DFT results

tetragonal Al2CuSe4 (I-4, no. 82); LDA; bulk modulus B: 48 GPa